First-principles data

Ti2Sn3S10 (C2/m, monoclinic), ultrathin sheet, 2L by PBE+D3(BJ) → ionization potential 6.4 eV
β-TaNO(001) slab (P21/c, monoclinic), 5.2 Å slab by PBE0@PBE → ionization potential 7.5 eV
BiSb3Se4Te2 (Pm, monoclinic), ultrathin sheet, thickness 1 layer by PBE+D3(BJ) → ionization potential 5.5 eV
Sb4SSe2Te3 (Cm, monoclinic), ultrathin sheet, 2L by PBE+D3(BJ) (remark: doubtful) → ionization potential 5.1 eV
Sc4Sb4SeS5Te6, sheet by r²SCAN (remark: doubtful) → ionization potential 5.7 eV
Ge-I(111) slab, 9.8 Å film with H-terminated surfaces by PBE → ionization potential 4.3 eV
InGaS2, ultrathin sheet by LDA (remark: doubtful) → ionization potential 6.5 eV
zinc blende AlAs(110) slab, 16.2 Å slab by PBE+D4 → ionization potential 5.3 eV; vs experiment: AlAs (F-43m): ionisation energy = 6 eV